Calculations on hexagonal titanium phosphide TiP (P63/mmc, no. 194) with RPBE yield a density of states within about 0.2 eV of the Fermi energy of 0.385 states/eV per atom.

Calculations on trigonal Ni-Co-In compound NiCoIn (P3m1, no. 156) with DFT (LDA) yield a mean atomic volume of 12.9 Å^3/atom.

With SevenNet-l3i5 (machine-learned potential), we obtain for tetragonal zinc tin copper oxide ZnSn2CuO4 (P4mm, no. 99) a mean atomic volume of 16.2 Å^3/atom.

Calculations on TiSO5 (Pnma) with HSEsol yield a theoretical band gap of 3.58 eV.

Calculations on IrPt (R-3m) with LAK yield a density of states within about 0.2 eV of the Fermi energy of 1.292 states/eV per atom and a Fermi-surface average of v_F of 4.889 10⁵ m/s.

Calculations on cubic Zr-Cu-Al compound ZrCu2Al (Fm-3m, no. 225) (keeping the ZrCu2Cd lattice) with DFT-PBE yield a B_0 of 90 GPa.

With DFT-PBEsol, we obtain for tetragonal tungsten molybdenum oxide WMoO6 (P4cc, no. 103) ((001) biaxial strain, ε = -2.4%) a mean atomic volume of 13.0 Å^3/atom.

Calculations on GeBiInSe4 (I-4m2) with DFT-PBE yield a mean atomic volume of 27.1 Å^3/atom.

Calculations on Pb2SSe (R-3m) with rev-vdW-DF2 yield a formation energy per atom of -0.66 eV atom⁻¹.

With DFT-PBEsol, we obtain for trigonal indium gold phosphide In2AuP3 (P3m1, no. 156) a ρ_calc of 6.086 g/cm³, an average distance from each atom to its closest neighbor of 2.469 Å, a unit-cell parameter a of 4.089 Å, a c-axis lattice parameter of 9.788 Å and an average distance from the Au site to its 4 nearest neighbors of 2.414 Å.

Calculations on rhombohedral gallium aluminum nitride GaAlN2 (R-3m, no. 166) with DFT-PBEsol yield an elastic modulus C33 of 588.4 GPa, an elastic modulus C44 of 146.1 GPa, a ν (Hill average) of 0.211, a longitudinal wave speed c_L in a polycrystal of 9.104 km s⁻¹, a transverse sound velocity v_t of the polycrystalline aggregate of 5.511 km s⁻¹ and a Debye temperature Θ_D from the average sound velocity of 876.8 K.

With DFT-PBEsol, we obtain for Si2GeO6 (C2) (+3.6% biaxial strain in the (001) plane) (remark: doubtful) a hole eff. mass (directional harmonic avg.) of 3.184 m0.